Calculated properties

Ho6OsAu2 (space group P-62m) was studied in DFT-r2SCAN, where its volume equals 25 Å³ per atom.